| formula | system | functional | remark | result |
|---|---|---|---|---|
| α-cristobalite SiO$_{2}$(101) with a single-silanol density of 4.9 nm⁻² | band of the Si-O stretch of OH bonded to Si (mixed with the bend of OH bonded to Si; motion of the slab's own bonds; the lower in wavenumber of 2 such; 3 modes per cell) at the reacting site before the step O-H* + Hf(MeCp)2Me(OMe) → O-Hf(MeCp)2Me* + MeOH, slab model with a cell area of 1.6 nm² | r2SCAN+rVV10 | such values missed their lab check in r2SCAN+rVV10 | ω$_{harm}$ (intensity-weighted mean) 907 cm-1 |
| bare β-Si3N4(0001) | band of the rock of CH3 bonded to Si (the highest in wavenumber of 3 such; one mode per cell) at the reacting site after the step SiMe3(NMe2) → SiMe3* + NMe2*, 1.5 nm² cell | rev-vdW-DF2 | such values missed their lab check in r2SCAN+rVV10; the product may have lower forms | ν̃_harm 859 cm-1 |
| aminated monoclinic HfO2(001), with 3.8 bridging NH2 and 3.8 bridging OH per nm² | band of the Hf-N stretch of NH bonded to three Hf (mixed with the antisymmetric Hf-O stretch of O bonded to three Hf; skeletal bend at Hf bonded to N and five O; the lower in wavenumber of 2 such; one mode per cell) at the reacting site after the step N-H* + HfCl4 → N-HfCl3* + HCl, 1.1 nm² cell | r2SCAN+rVV10 | such values missed their lab check in r2SCAN+rVV10; the product may have lower forms; less sure, as it couples to atoms that were held | ν̃_harm 564 cm-1 |
| amorphous InGaZnO$_{4}$ slab bearing 6.9 OH per square nanometer of surface | band of the bend of OH bonded to two Zn (mixed with the bend of OH bonded to Ga; the higher in wavenumber of 2 such; one mode per cell) at the reacting site before the step O-SiH2(NEt2)* + H2O → O-SiH2(OH)* + HNEt2 (earlier: SiH2(NEt2)2 binds at O-H and loses NEt2 as HNEt2), slab model with a cell area of 1.2 nm² | r2SCAN+rVV10 | such values missed their lab check in r2SCAN+rVV10; one small patch, and a learned potential made the glass | ν̃_harm 883 cm-1; harmonic frequency of the deuterated isotopologue (D replacing H) 657 cm-1 |
| otherwise hydrogen-terminated Si(110) surface | band of the antisymmetric Si-H stretch of SiH3 bonded to Ge (one mode per cell) at the reacting site after the step Si2H6(g) → SiH3* + SiH3* (at two bonded surface atoms (bare Si and bare Ge)), slab model with a cell area of 1.3 nm² | rev-vdW-DF2 | the product may have lower forms | ν̃_harm 2139 cm-1 |
| GaN | nearest-neighbor $\mathrm{B_{Ga}}$–$\mathrm{F_{i}}$ pair, charge -1, C3v symmetry, local vibrational mode: the 3rd highest of 7, mostly of atoms other than the defect's F and B, 2-fold degenerate | PBEsol at r2SCAN's lattice | - | ν$_{harm}$ 768 cm-1 |
| OH-terminated α-Al$_{2}$O$_{3}$(0001) with 15.3 bridging OH nm⁻² | band of the twist of CH2 bonded to two C (mixed with the rock of CH3 bonded to C; one mode per cell) at the reacting site after the step O-H* + Ru(EtCp)2 → O-Ru(EtCp)* + EtCpH, slab model with a cell area of 1.4 nm² | rev-vdW-DF2 | such values missed their lab check in r2SCAN+rVV10; the product may have lower forms | ν̃_harm 1238 cm-1 |